DFT results

tetragonal TaP (No. 109), freestanding 0.57 nm (001) film, 4 atomic layers, unlike faces with the top one Ta-terminated, with 9 F atoms/nm² adsorbed in an ordered layer on the top face by RPBE on rescaled r²SCAN geometries (remark: not checked against measurements) => adsorption energy per F atom (against ½ F2, negative if bound, without zero-point energy) -4.65 eV
a single Au adatom on Ti(0001) under 3% of biaxial tension by DFT-PBEsol => distance to the nearest Ti atom (at the easiest hop's saddle) 2.59 Å, height above the clean surface's outermost atom (at the easiest hop's saddle) 1.90 Å, magnitude of its Hirshfeld spin moment (at the easiest hop's saddle) 0.02 μB
In-Ga-Zn oxide (amorphous, 10:1:1 metal atomic ratio), O atom (bonded to 3 In; 3.70 Å from the defect) at an O vacancy holding one H (charge +1; as H on metal; the missing O was bonded to 4 In; nearest metals In at 2.0 Å, In at 2.5 Å, In at 2.6 Å, In at 3.4 Å and In at 4.2 Å) by LAK on r²SCAN geometries (remark: such values missed their lab check; a learned potential made the glass) => quadrupole coupling C_Q of ¹⁷O 3.04 MHz
Si-Si cleavage reaction between F⁻(aq) and the SiH(SiH3)2-SiH3 cluster model of silicon, no further explicit waters, etchant at 1 mol/L, associative path by ωB97M-V/SMD//B3LYP-D4 (remark: this method missed its lab check; no saddle was found, so a constrained structure stands in for it; with so few waters the separated reactants lie too high, so the etchant seems too reactive) => electronic energy of the second transition state relative to the separated reactants (Si-Si breaks) 19.3 kJ/mol
Ga3AlP4 (P-43m), Ce on Ga's site, an ordered alloy, in the growth that favours it most, with chemical potentials relative to the elements of -3.47 eV for Ce and -0.95 eV for Ga by r²SCAN with HSE06 band edges (remark: not checked against measurements) => formation energy with Fermi level at valence band top (charge +1) 2.59 eV, formation energy with Fermi level at valence band top (charge 0) 3.03 eV, formation energy with Fermi level at valence band top (charge -1) 5.69 eV, formation energy with Fermi level in mid gap 3.03 eV
IrO2 (P42/mnm), Pt on Ir's site by DFT-r2SCAN => Bader charge of Pt 1.73 e, magnetic moment of Pt 0 μB, relaxation volume 0.8 Å³, shortest Pt-O distance 1.98 Å
HfZrO4 (No. 7), complex formed by a substitutional Sc impurity at the Hf site and a substitutional N impurity at the O site, polar orthorhombic phase, Hf and Zr in alternate (001) planes, charge +1, spin 1/2, on the O site with 2 Hf and 1 Zr at a mean 2.11 Å, about C1 symmetry, nucleus: Sc with 6 O at 2.00 to 2.27 Å and 1 N at 2.08 Å, part of the defect, 2.08 Å from the atom with the most spin by DD-PBE0 on HSE06 geometries (remark: not checked against measurements) => quadrupole coupling eQVzz/h of ⁴⁵Sc 24.4 MHz
amorphous indium gallium oxide with an atomic In:Ga ratio of 1:2, O atom (bonded to 2 In and 2 Ga; 3.17 Å from the defect) at an O vacancy (charge 0; the missing O was bonded to 3 Ga; nearest metals Ga at 1.6 Å, Ga at 1.7 Å, Ga at 2.3 Å, Ga at 2.9 Å and Ga at 3.1 Å) by DFT-r2SCAN (remark: not checked against measurements; a learned potential made the glass; with the core hole its sign may differ) => initial-state O 1s binding-energy shift (relative to its element's mean in the defect-free film) 0.15 eV, initial-state O 1s binding-energy shift (relative to the same atom without the defect) -0.09 eV
interstitial Cl in amorphous Ga-Zn oxide (Ga:Zn = 1:2), charge -1, as a chloride ion, with Cl bonded to Zn at 2.31 Å, Zn at 2.33 Å by DFT-r2SCAN (remark: a learned potential made the glass) => highest harmonic wavenumber of the defect's atoms, with the host held 268 cm-1, Bader charge of that Cl -0.64 e
In on Al's site near the interface of amorphous Al2O3 on amorphous InGaZnO4, 4.5 Å into the amorphous Al2O3 from interface 2, at a site bonded to 5 O, Fermi level at the VBM of amorphous InGaZnO4, against tetragonal In and fcc Al by HISS (remark: one site in one model; not converged with the cell's size; a hybrid's energy for a metal is a doubtful reference; not checked against measurements) => formation energy (charge 0) 4.22 eV
OH-terminated α-cristobalite SiO2(101) bearing 4.9 single Si–OH groups per square nanometer, B atom (in BCl; bonded to Cl, and to 2 O of the surface) of the adsorbed product of the step O-H* + O-BCl2* → (O)2BCl* + HCl (earlier: BCl3 binds at O-H and loses Cl as HCl), coverage 0.61 per nm² by r²SCAN+rVV10 (remark: the product may have lower forms) => bond length B-Cl 1.79 Å, bond length B-O (to the surface) 1.36 Å, height above the adsorbate-free surface's top heavy atom 0.3 Å
near-interface H interstitial at HfO2 on GaAs(110), 5.4 Å into the amorphous HfO2 from interface 1, the upper (110) face of GaAs against HfO2, bonded to 1 O at charge +1, bonded to 2 Hf at charge -1 by DFT-r2SCAN (remark: one site in one model; one charge is only metastable; the H stays a proton, with its electrons on the stack's own atoms; the same calculation in HSE06 missed its lab check) => transition level above valence band of GaAs (+1/0) 1.36 eV, transition level above valence band of GaAs (0/-1) -1.61 eV
Si0.5Ge0.5(100)(2×1) surface with one chlorine atom bonded to each end of every dimer, C atom (in C4H10Al; bonded to 3 H and C; one of 2 alike) of reacted AlEt3 (split into C4H10AlCl (with Cl from the slab, with no bond to the surface) and C2H5 (on Si)), coverage 0.82 per nm² by r²SCAN ΔSCF on r²SCAN+rVV10 geometries (remark: its lab check passed, but had no case like this; one random arrangement of the alloy; other products may be lower) => core-level C 1s binding energy (from the vacuum level of the adsorbate-free surface, calibrated to one measured line) 289.16 eV
monoclinic ZrO2 (No. 14), substitutional Ba impurity at the Zr site, charge -1, spin 1/2, about C1 symmetry, nucleus: Ba with 8 O at 2.39 to 3.28 Å, part of the defect, 4.45 Å from the atom with the most spin by DD-PBE0 on HSE06 geometries (remark: this charge is never the stable one; the isotropic part lacks core polarization) => isotropic ¹³⁷Ba hyperfine coupling a 87.9 MHz, axial ¹³⁷Ba hyperfine coupling b (A∥ = a + 2b) 28.3 MHz
amorphous indium zinc oxide with an atomic In:Zn ratio of 1:2, O atom (bonded to 1 In and 3 Zn at 1.95 to 2.17 Å), defect-free, quenched sample 7 by LAK on r²SCAN geometries (remark: such values missed their lab check; a learned potential made the glass) => quadrupole coupling C_Q of ¹⁷O -1.90 MHz
AlN(10-10) with one NH2 adsorbed at each top-layer Al site and one H at each top-layer N site, surface N atom (bonded to H and Al, and to Si of the adsorbate; accepting 2 H bonds from N, donating an H bond to N; level with the adsorbate-free surface's top heavy atom) beside the adsorbed product of the step N-H* + SiH(NMe2)3 → N-SiH(NMe2)2* + HNMe2, coverage 1.08 per nm² by PBEsol ΔSCF on r²SCAN+rVV10 geometries (remark: its lab check passed, but had no case like this; the product may have lower forms) => core-level N 1s binding energy (from the vacuum level of the adsorbate-free surface, calibrated to one measured line) 401.23 eV, core-level N 1s binding-energy shift (relative to the substrate's own line) 0.29 eV
clean bixbyite In2O3(111) surface, surface O atom (bonded to In, and to Cl of the adsorbate; 0.8 Å above the adsorbate-free surface's top heavy atom) beside reacted ClF3 (split into ClF2 (on In and O) and F (on In)), coverage 0.56 per nm² by r²SCAN+rVV10 (remark: other products may be lower) => bond length O-In 2.27 Å, bond length O-Cl (to the adsorbate) 1.54 Å
clean Cu2O(111), C atom (in C5H8N2; bonded to 3 H and N; one of 2 alike) of reacted 1,3-dimethylimidazol-2-ylidene (turned into C5H8N2O (with O from the slab, with no bond to the surface)), coverage 0.81 per nm² by HSE06 ΔSCF on r²SCAN+rVV10 geometries (remark: its lab check passed, but had no case like this; another termination may be more stable; the surface is metastable, as it has a lower form; includes a rearrangement of the slab; other products may be lower) => core-level C 1s binding energy (from the vacuum level of the adsorbate-free surface, calibrated to one measured line) 291.79 eV
2H-MoS2, complex formed by a substitutional N impurity at the S site and a substitutional N impurity at the S site, 2H polytype, at the measured lattice, charge 0, D3h symmetry, local vibrational mode: the 2nd highest of 4, 2-fold degenerate by DFT-r2SCAN (remark: the structure may be metastable in r2SCAN) => isotope shift of the harmonic wavenumber (¹⁵N in place of ¹⁴N at both of the defect's N) -19.5 cm-1
Al/Ta co-substituted Pca2₁ Hf0.5Zr0.5O2 (Al on 6.25% of cation sites, Ta on 6.25% of cation sites), (001) film at 0% biaxial strain, one quasi-random Hf14Zr14Al2Ta2O64 cell, lowest unconstrained path found for polarization reversal in 32 formula units by HSE06 on r²SCAN+rVV10 geometries (remark: not checked against measurements) => switching barrier 25.6 meV per formula unit
PF3-precovered Ru(0001) (2.9 PF3 per nm²) with adsorbed C2H5, 1.02 nm² cell by r²SCAN+rVV10//rev-vdW-DF2 (remark: the same calculation in rev-vdW-DF2 missed its lab check on clean surfaces) => formation energy (against CH4(g) and H2(g)) 0.69 eV, change in adsorption energy from the clean surface (positive if weaker) -0.03 eV
Ga on In's site beside a vacancy of Se in free-standing monolayer InSe by rev-vdW-DF2 (remark: such values missed their lab check) => transition level above valence band (+2/+1) -0.28 eV, transition level below conduction band (+2/+1) 1.74 eV, transition level relative to the vacuum level (+2/+1) -6.44 eV, transition level above valence band (+1/0) 0.11 eV, transition level below conduction band (+1/0) 1.35 eV, transition level relative to the vacuum level (+1/0) -6.04 eV
an intermediate of the gas-phase ligand exchange Rh(acac)(cod) + BCl3 → Rh(cod)Cl + BCl2OC(CH3)(CHC(CH3)(O)), singlet, with both the old and the new bonds; acac: acetylacetonate, cod: 1,5-cyclooctadiene by r²SCAN-D4//ωB97X-D3(BJ) (remark: not checked against measurements) => enthalpy at 298 K relative to the separated reactants -50.5 kJ/mol
wurtzite GaN (No. 186), complex formed by interstitial F and a substitutional P impurity at the N site, net spin 1 μB at charge 0 and 0 μB at charge -1 by DFT-r2SCAN (remark: one charge is never the lowest (negative U)) => mass-weighted displacement ΔQ between the charge states (0/-1) 1.95 amu^½ Å, largest displacement of an atom between the charge states (0/-1) 0.19 Å
cubic RhAl (No. 221), randomly distributed substitutional Mg on Al sites, 6.1 per 100 lattice sites, or 12% of the Al sites by DFT-PBEsol => shortest distance from Mg to the nearest Mg 2.94 Å, shortest distance from Mg to the nearest Al 2.96 Å, shortest distance from Mg to the nearest Rh 2.57 Å, shortest distance from Al to the nearest Al 2.97 Å, shortest distance from Al to the nearest Rh 2.50 Å, shortest distance from Rh to the nearest Rh 2.88 Å
In-Ga-Zn oxide (amorphous, 2:1:3 metal atomic ratio), O atom (bonded to 2 Ga and 1 Zn; 3.09 Å from the defect) at an O vacancy (charge 0; the missing O was bonded to 2 In and 2 Zn; nearest metals In at 1.3 Å, Zn at 2.1 Å, In at 2.4 Å, Zn at 3.1 Å and Zn at 3.1 Å) by HSE06 on r²SCAN geometries (remark: such values missed their lab check; a learned potential made the glass) => quadrupole coupling C_Q of ¹⁷O 5.15 MHz
diffusion of the interstitial O along the coincidence interface of Al-terminated θ-CuAl2(001) with Ta-terminated WC-type TaN(0001), matched at 3:15 surface cells, rotated by 15°, TaN strained by 0.1% and -3.7% by DFT-PBEsol (remark: the same calculation in r2SCAN missed its lab check; an idealized interface) => migration barrier (along [010]) 1.79 eV, migration barrier (along [-100]) 1.79 eV, migration barrier in the easiest direction minus the bulk's 0.61 eV, migration barrier in the easiest direction minus the bulk's, plus the segregation energy -0.08 eV
partially F-substituted Ge(111):H (one H per top Ge atom, 4.8 H nm⁻² exchanged for F), 1.25 nm² cell by r²SCAN+rVV10 (remark: this method missed its lab check on level shifts) => shift of the vacuum level from the unmodified surface (against the potential deep in the slab) 1.86 eV
monoclinic HfO2, complex formed by interstitial F and a substitutional Nb impurity at the Hf site, charge -1, spin 1/2, about C1 symmetry, nucleus: O with 3 Hf at 2.16 to 2.28 Å and 1 Nb at 2.18 Å, 2.18 Å from the atom with the most spin by r²SCAN on HSE06 geometries => quadrupole coupling eQVzz/h of ¹⁷O -0.89 MHz, net spin on the atom (in its Voronoi cell) 0.037 electrons
amorphous In-Ga oxide (In:Ga = 2:1), O atom (neighbours Ga at 1.84 Å (which has 4 O), In at 2.12 Å (6 O), In at 2.15 Å (5 O); 3.04 Å from the defect) at interstitial H (charge -1; as H on metal; nearest metals In at 1.7 Å, In at 2.7 Å, In at 2.9 Å, In at 3.3 Å and In at 3.4 Å) by r²SCAN ΔSCF (remark: not checked against measurements; a learned potential made the glass; usually not the lowest form at this charge; includes a lasting rearrangement of the glass; without the cell's charged background, about 0.2 eV higher per unit of positive charge) => core-level O 1s binding-energy shift (relative to its element's mean in the defect-free film) -0.03 eV
clean bixbyite Y2O3(111) surface, etch step *Y + *OH + HF(g) → *Y-F + H2O(g) (HF turning OH into H2O; once the site has reacted with 1 HF), 1.94 nm² cell by r²SCAN+rVV10 (remark: not checked against measurements) => adsorption energy before reaction (negative if bound) -1.20 eV, reaction energy (from the separated reactants to the separated products) -0.57 eV, reaction energy (from the separated reactants to the adsorbed products, before desorption) -1.48 eV, desorption energy of the gaseous product 0.92 eV
gas-phase ligand exchange SiCl(CH3)3 + SiCl(CH3)3 → SiCl2(CH3)2 + Si(CH3)4 by transition-state theory with Eckart tunneling on r²SCAN-D4//ωB97X-D3(BJ) (remark: not checked against measurements; one step's saddle wasn't found in DFT) => log10 of the rate constant in cm³ molecule⁻¹ s⁻¹ (100 °C, high-pressure limit) -46.4, log10 of the rate constant in cm³ molecule⁻¹ s⁻¹ (200 °C, high-pressure limit) -39.9, log10 of the rate constant in cm³ molecule⁻¹ s⁻¹ (300 °C, high-pressure limit) -35.6, log10 of the rate constant in cm³ molecule⁻¹ s⁻¹ (400 °C, high-pressure limit) -32.6